DFT results

1. SrThAs2 (R-3m): HSE formation energy from the elements -1.55 eV per atom
2. PdP2Br6 (R-3): rev-vdW-DF2 formation energy from the elements -0.23 eV per atom